{"formula": "4H-silicon carbide", "case": "Pd_Si defect, 4H phase, h site of the Si sublattice, -1 charge state, spin moment 3 μB", "xc": "hybrid DFT (HSE06)", "remark": "its small supercell probably lowers the symmetry; from a small supercell, whose images affect the defect strongly", "d_Pd–C (3 nearest C) [Å]": 2.07, "Pd–C stretching force constant for the 3 nearest C neighbors [eV/Å²]": 8.3, "d(Pd–C) for the 4th nearest C atom [Å]": 2.08, "Pd–C stretching force constant for the 4th nearest C atom [eV/Å²]": 7.8}
{"formula": "carbon", "sg": "Fd-3m", "case": "Pd_C defect, q = +1, spin S = 1/2", "xc": "DFT (PBEsol)", "remark": "rough, as its spin state depends on the k-points", "d_Pd–C (4 nearest C) [Å]": 1.85, "Pd–C stretching force constant for the 4 nearest C neighbors [eV/Å²]": 26.3}